Computed values

According to r²SCAN, rhombohedral GeLi6Mg2S6 [R-3, No. 148] has a net magnetic moment μ of 0.0 μB per atom.
According to r²SCAN+rVV10, chalcopyrite BeN2Sn has a ΔHf of -0.5 eV/atom.
According to r²SCAN, orthorhombic B2MgMnO6V [Pnn2, No. 34] (temperature: 300) (remark: without scattering by spins) has a κL along the highest-κ direction at 300 K (r2SCAN, BTE) of 9.04 W/m·K, a Tr(κL)/3 of the isotopically pure material at 300 K (BTE, r2SCAN functional) of 8.33 W/m·K, a r2SCAN phonon thermal conductivity in the a direction at 300 K from Boltzmann transport theory of 9.04 W/m·K, a BTE-calculated b-direction phonon thermal conductivity κph at 300 K in r2SCAN of 8.01 W/m·K and a lattice thermal conductivity along the c axis at 300 K (BTE, r2SCAN) of 7.70 W/m·K.
At the r²SCAN level, Na3Be3GeAs2 [P-62m] shows an atomic volume of 19 Å³ per atom.